DFT results

Formula & System & Method & Remark & Core-level C 1s binding-energy shift (relative to C bonded to H, 2 C and Zr in gaseous Zr(MeCp)2Me(OMe), a mean over 4 such atoms) [eV] & Initial-state part of the C 1s shift (relative to C bonded to H, 2 C and Zr in gaseous Zr(MeCp)2Me(OMe), a mean over 4 such atoms) [eV] & Final-state (screening) part of the C 1s shift (relative to C bonded to H, 2 C and Zr in gaseous Zr(MeCp)2Me(OMe), a mean over 4 such atoms) [eV] \\
\hline
(101) surface of α-cristobalite SiO2 with a single-silanol density of 4.9 nm⁻² & C atom (in C13H17O4Zr; bonded to H, 2 C and Zr; C-C 1.41 to 1.42 Å, C-Zr 2.52 Å; one of 4 alike) of the adsorbed product of the step O-Zr(MeCp)2(OMe)* + O3 → O-Zr(MeCp)(OMe)(MeCpO3)* (earlier: Zr(MeCp)2Me(OMe) binds at O-H and loses Me as CH4), areal coverage of 0.61 per square nanometer & r2SCAN ΔSCF on r2SCAN+rVV10 geometries & not checked against measurements; the product may have lower forms & 0.85 & 1.32 & -0.47 \\